Calculated properties

* rhombohedral AgYSeTe (#166): rMS-RPBEl formation energy -1.08 eV/atom
* tetragonal BiAgF4 (#141), +0.8% biaxial strain in the (001) plane: HSE lattice constant a 5.814 Å, lattice constant c 11.10 Å, density 6.953 g/cm³, mean distance to the nearest neighbour 2.418 Å, shortest distance from F to its first shell of neighbours 2.386 Å, longest distance from F to its first shell of neighbours 2.907 Å